Simulation summary

Compound; Case; Method; Remark; Result
the aqueous cleavage of the Ge-N bond of GeF3-NHGe(OH)3 (a cluster model of the oxidised surface of a nitride of Ge) by acid hydrolysis with H3O⁺; 3 further explicit waters, etchant at 1 mol/L, associative path; ωB97M-V/C-PCM//B3LYP-D4; "this method missed its lab check; the change with temperature is unreliable; probably too high, as the hydronium must stay beside the bond"; "log10 of the reaction rate per bond in 1/s from the Eyring equation at 80 °C with 1 M etchant 2.8; log10 of the reaction rate per bond in 1/s from the Eyring equation at 160 °C with 1 M etchant 2.4"
oxidation of the Si–Ge bond in SiGe (modeled by the cluster SiH(GeH₃)₂-GeH₃) by H₂O₂ combined with HF in aqueous solution; stepwise oxidation by 1 molar preassociated etchant with 3 added explicit waters; PBE0-D3(BJ)/SMD//B3LYP-D4; "this method missed its lab check; the change with temperature is unreliable; ωB97M-V's barriers for Ge and SiGe are far above those from measured etch rates"; log10 of the pseudo-first-order Eyring rate constant per bond in s⁻¹ at 80 °C and 1 mol/L preassociated etchant -6.7
reaction Ge(GeH₃)(OH)₂-GeH₃ + H2O (Ge-Ge cleavage, aqueous, Ge cluster model); microsolvated by 6 additional waters, in pure water, direct adduct-free channel; ωB97M-V/C-PCM//B3LYP-D4; "this method missed its lab check; the change with temperature is unreliable; ωB97M-V's barriers for Ge and SiGe are far above those from measured etch rates"; "base-10 logarithm of the per-bond Eyring rate (s⁻¹) in neat water at 80 °C -8.3; base-10 logarithm of the per-bond Eyring rate (s⁻¹) in neat water at 160 °C -6.3"
Zn-O bond cleavage in Zn(OH)(H₂O)₂-OSn(OH)₃ (a cluster model for In, Ga, Zn or Sn oxides such as IGZO or ITO) by aqueous HCl; 3 extra explicit H2O, [preassociated etchant] = 1 M, via initial coordination of the entering group to the metal; r²SCAN-D4/SMD//B3LYP-D4; "this method missed its lab check; the change with temperature is unreliable; the metal has fewer neighbors than in many solids, so may react far more easily than its film; the metal may hold too few waters; ωB97M-V's barriers on metals are below measured ones; forms with a further bridge, which can be much lower, were left out"; log10 of the pseudo-first-order Eyring rate constant per bond in s⁻¹ at 80 °C and 1 mol/L preassociated etchant 8.2
wet-chemical oxidation of the Si-Si bond in the native-oxide-on-silicon model cluster SiH(OSiH₃)₂-SiH₃ by aqueous H₂O₂ containing HF; one-step oxidation mechanism, with 3 additional explicit waters, etchant as a preformed complex at 1 M; LC-ωPBE-D3(BJ)/SMD//B3LYP-D4; "this method missed its lab check; the change with temperature is unreliable"; log10 of the pseudo-first-order Eyring rate constant per bond in s⁻¹ at 80 °C and 1 mol/L preassociated etchant -7.6
NH₃-mediated oxidation of the Ge-H linkage of cluster GeH(SiH₃)₂-H (SiGe model) by H₂O₂ in H2O; one-step oxidation mechanism, with 3 additional explicit waters, etchant as a preformed complex at 1 M; PBE0-D3(BJ)/SMD//B3LYP-D4; "this method missed its lab check; the change with temperature is unreliable; B3LYP-D4 and ωB97M-V disagree, so the saddle may be misplaced; ωB97M-V's barriers for Ge and SiGe are far above those from measured etch rates"; log10 of the pseudo-first-order Eyring rate constant per bond in s⁻¹ at 80 °C and 1 mol/L preassociated etchant -7.5
aqueous oxidation of the Si-H bond of Si(SiH3)(NH2)(OH)-H (a cluster model of silicon with nitrogen) by HO2⁻; 3 additional explicit water molecules, 1 M etchant, stepwise oxidation; LC-ωPBE-D3(BJ)/SMD//B3LYP-D4; "this method missed its lab check; probably overstates the barrier, as another protonated group would leave first; B3LYP-D4 and ωB97M-V disagree, so the saddle may be misplaced"; log10 of the reaction rate per bond in 1/s from the Eyring equation at 25 °C with 1 M etchant -1.1
oxalic-acid wet-etch step that breaks the Zn-O bond of Zn(OH)(H₂O)₂-OSn(OH)₃ in water (cluster model of an IGZO- or ITO-type oxide of In, Ga, Zn or Sn); 3 additional explicit water molecules, 1 M etchant, pathway in which the metal first binds the incoming group; ωB97M-V/C-PCM//B3LYP-D4; "this method missed its lab check; the change with temperature is unreliable; the metal has fewer neighbors than in many solids, so may react far more easily than its film; the metal may hold too few waters; ωB97M-V's barriers on metals are below measured ones; forms with a further bridge, which can be much lower, were left out"; log10 of the reaction rate per bond in 1/s from the Eyring equation at 80 °C with 1 M etchant 11.8
the aqueous cleavage of the Si-O bond of Si(OH)3-OSn(OH)3 (a cluster model of a silicate of Sn) by water (helped by H3PO4); 3 further explicit waters, etchant at 1 mol/L, associative path; r²SCAN-D4/SMD//B3LYP-D4; "this method missed its lab check; the change with temperature is unreliable; the metal has fewer neighbors than in many solids, so may react far more easily than its film; the metal may hold too few waters; forms with a further bridge, which can be much lower, were left out"; "log10 of the reaction rate per bond in 1/s from the Eyring equation at 80 °C with 1 M etchant 1.4; log10 of the reaction rate per bond in 1/s from the Eyring equation at 160 °C with 1 M etchant 3.3"
aqueous-phase reaction of HF plus H₃PO₄ with the low-k SiCOH model cluster Si(CH₃)(OH)₂–OSi(OH)₃ that breaks the Si–O bond; 3 extra explicit H2O, [preassociated etchant] = 1 M, associative mechanism; PBE0-D3(BJ)/SMD//B3LYP-D4; "this method missed its lab check; the change with temperature is unreliable"; "log10 of the pseudo-first-order Eyring rate constant per bond in s⁻¹ at 80 °C and 1 mol/L preassociated etchant 2.0; log10 of the pseudo-first-order Eyring rate constant per bond in s⁻¹ at 160 °C and 1 mol/L preassociated etchant 1.6"
aqueous-phase rupture of the Ge–O linkage in Ge(OH)₃-OSiH₃, a cluster mimicking the oxide on SiGe, by the OH⁻ anion; with 6 extra explicit water molecules and 1 M etchant, via an associative route; r²SCAN-D4/SMD//B3LYP-D4; "this method missed its lab check; the change with temperature is unreliable"; log10 of the reaction rate per bond in 1/s from the Eyring equation at 80 °C with 1 M etchant 8.5
the aqueous cleavage of the Si-O bond of Si(OH)2F-OSiH3 (a cluster model of SiO2) by HF; 2 further explicit waters, etchant at 1 mol/L, associative path; DLPNO-CCSD(T)/CBS//B3LYP-D4 plus ωB97M-V/SMD solvation; "this method missed its lab check; the change with temperature is unreliable"; log10 of the reaction rate per bond in 1/s from the Eyring equation at 80 °C with 1 M etchant 2.7
aqueous oxidation of the Si-H bond of Si-H at a corner of a ten-atom cage cut from silicon and capped with H, as on a (111) face (a cluster model of silicon) by peracetic acid with HF; one-step oxidation mechanism, with 3 additional explicit waters, etchant as a preformed complex at 1 M; PBE0-D3(BJ)/SMD//B3LYP-D4; "this method missed its lab check; the change with temperature is unreliable; another saddle is lower in this method"; log10 of the pseudo-first-order Eyring rate constant per bond in s⁻¹ at 80 °C and 1 mol/L preassociated etchant -5.5
Si–Ge scission in SiGe by F⁻(aq) with NH₄⁺(aq) (cluster model: SiH₂(OH)-GeH₃); 3 extra explicit H2O, [preassociated etchant] = 1 M, associative mechanism; PBE0-D3(BJ)/SMD//B3LYP-D4; "this method missed its lab check; the change with temperature is unreliable; ωB97M-V's barriers for Ge and SiGe are far above those from measured etch rates"; log10 of the pseudo-first-order Eyring rate constant per bond in s⁻¹ at 80 °C and 1 mol/L preassociated etchant 5.2
hydrolysis of the Si–F bond in Si(SiH₃)₃–F (a cluster model of halogen-etched silicon) in aqueous solution; associative route in pure H₂O, 6 explicit waters in addition to the reactants; PBE0-D3(BJ)/SMD//B3LYP-D4; "this method missed its lab check; the change with temperature is unreliable; rough, as its top isn't a saddle"; base-10 logarithm of the per-bond Eyring rate (s⁻¹) in neat water at 80 °C 3.3
the aqueous cleavage of the Si-O bond of Si(OH)2F-OSi(OH)3 (a cluster model of SiO2) by acid hydrolysis with H3O⁺; 4 further explicit waters, etchant at 1 mol/L, associative path; PBE0-D3(BJ)/SMD//B3LYP-D4; "this method missed its lab check; the change with temperature is unreliable; probably too high, as the hydronium must stay beside the bond"; "log10 of the reaction rate per bond in 1/s from the Eyring equation at 80 °C with 1 M etchant 1.5; log10 of the reaction rate per bond in 1/s from the Eyring equation at 160 °C with 1 M etchant 1.3"
the aqueous cleavage of the Ti-O bond of Ti(OH)2F-OTi(OH)3 (a cluster model of TiO2) by HF with H3O⁺; 3 further explicit waters, etchant at 1 mol/L, its parts already together, a path on which the metal first binds the new group; r²SCAN-D4/SMD//B3LYP-D4; "this method missed its lab check; the change with temperature is unreliable; the metal has fewer neighbors than in many solids, so may react far more easily than its film; the metal may hold too few waters; ωB97M-V's barriers on metals are below measured ones; forms with a further bridge, which can be much lower, were left out"; log10 of the pseudo-first-order Eyring rate constant per bond in s⁻¹ at 80 °C and 1 mol/L preassociated etchant 3.1
oxidation of the Si–Ge bond in SiGe (modeled by the cluster SiH₂(OH)-GeH₃) by H₂O₂ combined with HCl in aqueous solution; stepwise oxidation by 1 molar preassociated etchant with 3 added explicit waters; PBE0-D3(BJ)/SMD//B3LYP-D4; "this method missed its lab check; the change with temperature is unreliable; ωB97M-V's barriers for Ge and SiGe are far above those from measured etch rates"; log10 of the pseudo-first-order Eyring rate constant per bond in s⁻¹ at 80 °C and 1 mol/L preassociated etchant 1.0
cleavage of the Si–N bond of the silicon nitride cluster model Si(OH)₃-NH₂ by HF in aqueous solution; with 2 extra explicit water molecules and 1 M etchant, via an associative route; DLPNO-CCSD(T)/CBS//B3LYP-D4 plus ωB97M-V/SMD solvation; "this method missed its lab check; the change with temperature is unreliable; ωB97M-V's Si-N barriers are far below those from measured etch rates"; log10 of the reaction rate per bond in 1/s from the Eyring equation at 80 °C with 1 M etchant 7.3
aqueous cleavage of the Si-C bond of Si(OH)2-CH2 in the ring Si(OH)2CH2(SiH2CH2) (a cluster model of SiC or SiCO) by F⁻; with 3 extra explicit water molecules and 1 M etchant, via an associative route; LC-ωPBE-D3(BJ)/SMD//B3LYP-D4; "this method missed its lab check; the change with temperature is unreliable"; log10 of the reaction rate per bond in 1/s from the Eyring equation at 80 °C with 1 M etchant -1.6
H₃O⁺-mediated Zn–Te bond hydrolysis in Zn(OH)(H₂O)₂–TeH (ZnTe cluster model) in aqueous solution; 3 more waters included explicitly, 1 mol dm⁻³ etchant, proceeds by hydrolysis; PBE0-D3(BJ)/SMD//B3LYP-D4; "this method missed its lab check; the change with temperature is unreliable; the metal has fewer neighbors than in many solids, so may react far more easily than its film; the metal may hold too few waters; ωB97M-V's barriers on metals are below measured ones"; "log10 of the reaction rate per bond in 1/s from the Eyring equation at 80 °C with 1 M etchant 5.5; log10 of the reaction rate per bond in 1/s from the Eyring equation at 160 °C with 1 M etchant 7.0"
silicon–chlorine bond cleavage by HF in aqueous media on a halogen-etched silicon surface modeled as a Si(SiH₃)₃–Cl cluster; no added explicit waters, c(etchant) = 1 mol dm⁻³, adduct-free direct pathway; r²SCAN-D4/SMD//B3LYP-D4; "this method missed its lab check; the change with temperature is unreliable"; log10 of the reaction rate per bond in 1/s from the Eyring equation at 80 °C with 1 M etchant -9.7
Si–H bond-breaking reaction of the model silicon cluster SiH(SiH₃)(OH)-H with water in the aqueous phase; associative route in pure H₂O, 3 explicit waters in addition to the reactants; r²SCAN-D4/SMD//B3LYP-D4; "this method missed its lab check; the change with temperature is unreliable"; "base-10 logarithm of the per-bond Eyring rate (s⁻¹) in neat water at 80 °C -0.3; base-10 logarithm of the per-bond Eyring rate (s⁻¹) in neat water at 160 °C 0.6"
HO₂⁻ oxidation of the Si–C bond of the low-k organosilicate model cluster Si(OSiH₃)(OH)₂–CH₃ in water; 3 additional explicit water molecules, 1 M etchant, stepwise oxidation; ωB97M-V/C-PCM//B3LYP-D4; "this method missed its lab check; the change with temperature is unreliable; probably too high, as this functional overestimates saddles with a long O-O bond"; log10 of the reaction rate per bond in 1/s from the Eyring equation at 80 °C with 1 M etchant -6.0